Simulation summary

Al1 N4 P1 Si1 [P2$_{1}$/m, #11], temperature: 300, grain: 20 by Boltzmann equation in r2SCAN → average κ$_{L}$ at room temperature (BTE, r2SCAN) 108.32 W/m-K, lattice thermal conductivity along the least conductive direction at room temperature (BTE, r2SCAN) 62.26 W/m-K, κ$_{ph}$ anisotropy ratio (max/min, 300 K, r2SCAN-BTE) 2.69, mean relative spectral width of the phonon modes at room temperature from Boltzmann transport theory at the r²SCAN level 0.32 %, off-diagonal share of the lattice thermal conductivity at room temperature from r2SCAN Boltzmann transport 0.20 %, r²SCAN κ$_{l}$,avg at room temperature and grain size d = 20 nm 18.4 W/m-K
SnTe [Pnma], temperature: 300 by Boltzmann equation in r2SCAN+rVV10 → average κ$_{L}$ at room temperature (BTE, r2SCAN) 1.38 W/m-K, lattice thermal conductivity along the least conductive direction at room temperature (BTE, r2SCAN) 0.68 W/m-K, mean relative spectral width of the phonon modes at room temperature from Boltzmann transport theory at the r²SCAN level 1.90 %, off-diagonal share of the lattice thermal conductivity at room temperature from r2SCAN Boltzmann transport 4.00 % [expt.: SnTe (Fm-3m): thermal conductivity = 9.1 W/(m K) (300 K)]
Ag2CuTaTe4 [P-42m], temperature: 300 by Boltzmann equation in r2SCAN → average κ$_{L}$ at room temperature (BTE, r2SCAN) 2.67 W/m-K, lattice thermal conductivity along the least conductive direction at room temperature (BTE, r2SCAN) 2.39 W/m-K, κ$_{ph}$ anisotropy ratio (max/min, 300 K, r2SCAN-BTE) 1.35, mean relative spectral width of the phonon modes at room temperature from Boltzmann transport theory at the r²SCAN level 2.43 %, off-diagonal share of the lattice thermal conductivity at room temperature from r2SCAN Boltzmann transport 1.48 %
Al1 Au1 Te4 Zn2 [I$\bar{4}$2m, #121], temperature: 300 by Boltzmann equation in r2SCAN → average κ$_{L}$ at room temperature (BTE, r2SCAN) 1.40 W/m-K, lattice thermal conductivity along the least conductive direction at room temperature (BTE, r2SCAN) 1.14 W/m-K, κ$_{ph}$ anisotropy ratio (max/min, 300 K, r2SCAN-BTE) 1.33, mean relative spectral width of the phonon modes at room temperature from Boltzmann transport theory at the r²SCAN level 3.63 %, off-diagonal share of the lattice thermal conductivity at room temperature from r2SCAN Boltzmann transport 7.32 %